We ran r2SCAN+D3(BJ) on In2Ga3AlP6 [Cm] (remark: doubtful: it includes the strain energy of another functional's geometry) and found that its energy of formation is -0.21 eV/atom.

We ran GFN1-xTB (tight binding) on CoPtNi2Si4 [Pm, no. 6] (biaxial ε∥ = +2%, (010) plane) (remark: doubtful: it relaxed to a cell whose proportions differ from the given one's by over 8%) and found that its volume is 14.1 Å³/atom.